[r2SCAN] CaBiSeS (R3m, no. 160): theoretical band gap Eg = 0.0 eV
[HSE06] ScRuZn5 (P4/mmm), on the lattice of ScRuAl5: theoretical band gap Eg = 0.0 eV
[HSE06+D3(BJ)] Zr3SeTe5 (P3m1, no. 156): theoretical band gap Eg = 0.0 eV
[AM05] P3Cl14Br (I4/m): theoretical band gap Eg = 2.0 eV